DFT results

wurtzite AlN with Fe on 25% of the cation sites (stress-free, one quasi-random Al36Fe12N48 cell) was studied in r²SCAN (remark: an electronic state is unsure), where its longitudinal acoustic velocity along c (open circuit) equals 9.80 km s⁻¹.

Within HSE06 on r2SCAN+rVV10 geometries, an α-In2Se3-type monolayer of AlInS2Se (S-Al-Se-In-S from the bottom) (the polar form is the one with its fourfold metal below, in the reversed form with its fourfold metal above, on the polar form's lattice) (remark: not checked against measurements) is found to have a total energy minus that of the polar structure of 64.00 meV per 5-atom cell and a vacuum-to-vacuum electrostatic potential step (top minus bottom) of 1.623 V.

bond cleavage in adsorbed SiHN(CH3)2 yielding SiN(CH3)2* + H* on the Mo/Si termination of tetragonal MoSi2(110) was studied in rev-vdW-DF2, where its silicon-hydrogen distance in the activated complex (bond being broken) equals 2.45 Å, its magnitude of the imaginary vibrational wavenumber at the saddle point, slab kept rigid equals 100 cm^-1, its net adsorbate charge at the transition state from Bader analysis equals -0.32 e and its ΔE_ZPE‡ for the forward reaction equals -0.08 eV.

An O atom (bonded to 2 In and 2 Ga; 2.94 Å from the defect) at interstitial H (charge -1; as a hydroxyl; nearest metals Ga at 2.3 Å, Ga at 2.7 Å, Ga at 2.7 Å, Ga at 2.7 Å and In at 2.8 Å) in a-InGaO (In:Ga = 1:5) was studied in r²SCAN (remark: not checked against measurements; a learned potential made the glass; metals trap two of the electrons, and in HSE06 such forms are almost never as stable as charge +1; includes a lasting rearrangement of the glass; without the cell's charged background, about 0.2 eV higher per unit of positive charge; with the core hole its sign may differ), where its initial-state O 1s binding energy relative to the average for oxygen in the defect-free film equals 0.14 eV and its O 1s binding energy shift without final-state effects, relative to the same atom in the absence of the defect equals -0.16 eV.